Formula, Space group, Method, Remark, E_f [eV per atom]
ReAlPb, P4/nmm, AM05, doubtful: it includes the strain energy of another functional's geometry, 0.26